Compound, Space group, Method, μ_spin(Cr) [μB]
Cr3Si (chromium silicide), "Pm-3n, No. 223", DFT (r2SCAN), 0.97